Task: estimate the r²SCAN+D4 result for monoclinic Bi2Al2Ga3Sb3 (C2).
Answer: formation energy -0.12 eV per atom

Task: estimate the LDA result for trigonal GeScSbSe (P3m1).
Answer: formation energy -0.53 eV per atom

Task: estimate the r²SCAN result for Ba4Cd2BiAs3 (Cm).
Answer: formation energy -1.10 eV per atom

Q: What does PET-OMat-S (machine-learned potential) give for orthorhombic GaLaSe2 (Pmn21)?
A: The formation energy is -1.39 eV per atom.

Q: What does HSE give for monoclinic Al3In3As5Sb (Cm) (remark: doubtful: it includes the strain energy of another functional's geometry)?
A: The formation energy is -0.43 eV per atom.

Task: estimate the LDA result for triclinic In2MgSe3S (P1).
Answer: formation energy -0.79 eV per atom

Task: estimate the MS2 result for rhombohedral B4PAs2Sb (R3m) (remark: doubtful: it includes the strain energy of another functional's geometry).
Answer: formation energy -0.02 eV per atom

Task: estimate the GGA-PBEsol result for monoclinic Zn2CdSTeSe (C2).
Answer: formation energy -0.56 eV per atom

Task: estimate the HSE result for rhombohedral SrBaSTe (R3m) (remark: doubtful: it includes the strain energy of another functional's geometry).
Answer: formation energy -2.10 eV per atom

Task: estimate the r²SCAN result for orthorhombic Al3As2Sb (Imm2).
Answer: formation energy -0.48 eV per atom

Q: What does rVV10 give for monoclinic GaSb3SeTe5 (Pm)?
A: The formation energy is -0.15 eV per atom.

Task: estimate the GGA-PBEsol result for monoclinic In2Y4O9 (Cm).
Answer: formation energy -2.90 eV per atom

Q: What does HSE give for cubic In3RuBa (Pm-3m)?
A: The formation energy is -0.38 eV per atom.

Q: What does HSE give for trigonal Bi3Sb2S (P-3m1) (remark: doubtful: it includes the strain energy of another functional's geometry)?
A: The formation energy is 0.03 eV per atom.

Q: What does GGA-PBEsol give for trigonal Y2CaTe3 (P-3m1)?
A: The formation energy is -1.48 eV per atom.

Q: What does MACE-MPA-0 (machine-learned potential) give for La2Ni2AsP (P-6m2)?
A: The formation energy is -1.13 eV per atom.